* CNb (space group P6_3/mmc): GGA-PBEsol electronic density of states near the Fermi level (within about 0.2 eV) 0.508 states/eV per atom, Fermi velocity averaged over the Fermi surface 4.136 10⁵ m/s
* B2FePd (space group Amm2): DFT-LDA heat of formation -0.19 eV/atom
* K3P (space group P6_3/mmc): DFT-LDA calculated band-gap energy 0.16 eV
* Co3Hf (space group R-3m): r2SCAN meta-GGA volume per atom 12.8 Å^3/atom
* spinel Ni2O4Zn: DFT-LDA (remark: doubtful: it includes the strain energy of another functional's geometry) heat of formation -1.23 eV/atom
* PbTiO4 (space group Cmmm), +1.2% biaxial strain in the (001) plane: DFT-LDA maximum first-shell bond length around titanium 1.973 angstrom, lattice strain perpendicular to the (001) planes -0.838 %
* HfO6Sr2Ti (space group Pmm2), under biaxial strain of +3% in the (100) plane: PET-OMat-S (machine-learned potential) volume per atom 13.9 Å^3/atom
* AlB3N3P (space group Cm): GGA-PBE (remark: doubtful: it includes the strain energy of another functional's geometry) heat of formation -0.62 eV/atom
* Li6NBr3 (space group Fm-3m), at 12 GPa: SevenNet-0 (machine-learned potential) (remark: without LO-TO splitting) highest phonon wavenumber at q = 0 (without LO–TO splitting) 793 cm⁻¹
* MgPb (space group P6_3/mmc): GGA-PBEsol mass per unit volume 6.999 g/cc, nearest-neighbor distance averaged over all atoms 3.036 angstrom, lattice parameter a 4.577 angstrom, lattice constant c 6.054 angstrom, average distance from the Mg site to its 8 nearest neighbors 3.041 angstrom
* Pb3HfTi2O9 (space group P4mm): GGA-PBE lattice parameter a 3.916 angstrom, mass per unit volume 8.048 g/cc, nearest-neighbor distance averaged over all atoms 2.034 angstrom
* CaCl2 (space group R-3m): HSE06@PBE calculated lowest direct band-gap energy E_dir 6.870 eV; vs lab value: CaCl2 (Pnnm): band gap = 10.5 eV (single crystal, XPS and quantum yield)